DFT results

Compound; Case; Theory; Remark; Result
reaction Al(hfac)(CH3)2* → Al(hfac)(CH3)* + CH3* on Rh(111); hfac: hexafluoroacetylacetonate; harmonic transition-state theory on optB88-vdW//rev-vdW-DF2; "the same calculation in rev-vdW-DF2 missed its lab check on barriers; a bond is so stretched that an adsorbate may be little more than its pieces"; "log10 of the forward rate constant in s⁻¹ (200 °C) 11.9; log10 of the forward rate constant in s⁻¹ (300 °C) 12.1; log10 of the forward rate constant in s⁻¹ (400 °C) 12.3"
the reaction CCH2CHCC* + O* → CCHCHCC* + OH* on Ir(100); -; harmonic transition-state theory on r²SCAN+rVV10//rev-vdW-DF2; the same calculation in rev-vdW-DF2 missed its lab check on barriers; "log10 of the forward rate constant in s⁻¹ (200 °C, per site at unit coverages) -0.5; log10 of the forward rate constant in s⁻¹ (300 °C, per site at unit coverages) 1.9; log10 of the forward rate constant in s⁻¹ (400 °C, per site at unit coverages) 3.6; log10 of the backward rate constant in s⁻¹ (300 °C, per site at unit coverages) -0.8"